Computed values

According to RPBE//rev-vdW-DF2, the reaction SiCH3* → CH3* + Si* on Si-terminated CoSi2(111) has a barrier height from the adsorbed reactant to the transition state of 1.77 eV.

According to RPBE + transition-state theory with a kT/h prefactor, a Ga dangling bond (backed by two As and one O) near the interface of Al2O3 on cation-terminated In0.5Ga0.5As(001) (0.5 Å into the In0.5Ga0.5As from interface 1, the upper cation-terminated (001) face of In0.5Ga0.5As against Al2O3, total charge 0, reaction: Ga• + H2O → Ga-OH + H) (remark: one path at one site in one model; the released atom ends up bonded, not free; the reactants have a lower arrangement; not checked against measurements) has a log10 of the forward rate constant (s⁻¹) from the ZPE-corrected barrier at 125 °C of 3.0 and a log10 of the forward rate constant (s⁻¹) from the ZPE-corrected barrier at 400 °C of 7.3.